α-Al2O3 in R-3c, Sn on Al's site, charge -1 / PBEsol (partly with r2SCAN force constants) + T-matrix (remark: not checked against measurements; the defect's scattering is probably a little low; a charged defect's resonance can depend on the cell's size) / lowest frequency of resonant phonon scattering, identified from phase shifts, sharp or broad: 3.3 THz